When FeNiP2Br2 (space group Pm) (-3.6% biaxial strain in the (001) plane, other dimensions held) is calculated with GGA-PBEsol, the density of electronic states g(E) within roughly 0.2 eV on either side of the Fermi level is 0.543 states/eV per atom, the elastic strain energy is 28.00 meV atom⁻¹ and the direction-averaged in-plane stress σip (positive for tension) is -8.095 GPa.